Calculated properties

compound, symmetry, case, functional, remark, result
C2ZnN2, I-42d, at 8 GPa, rVV10, -, volume 13.5 Å³/atom
Zr3Ga3Al2, Pmmm, -, HSE, -, volume 18.2 Å³/atom
ZnTl3AsSe4, P1, -0.5% biaxial strain in the (001) plane, GGA-PBEsol, doubtful: the gap is so narrow that the bands may be crossed or inverted, computed band gap 0.07 eV
ordered Cs2PbCl2I0.5Br1.5, Amm2, -, rSCAN, -, reflectance at 589 nm 10.38 %; refractive index at 589 nm 1.951; extinction coefficient at 589 nm 0.000; refractive index at 193 nm 1.601
Re4Fe2PtNi3, P4mm, -, GGA-PBEsol, -, volume 12.6 Å³/atom
Fe2Ga, P-3m1, -, r²SCAN, -, elastic constant C12 111.1 GPa; elastic constant C13 71.46 GPa; elastic constant C33 320.1 GPa; elastic constant C44 68.18 GPa; largest spin moment on one atom 2.641 μB; Poisson's ratio (Hill average) 0.309
ZnCdMnNbO6, P1, spins ferromagnetic, GGA-PBEsol, -, energy of formation -1.84 eV/atom
Sr2Sc2O5, P4/mmm, -2% uniaxial strain along [100], r²SCAN, -, computed smallest direct gap 2.467 eV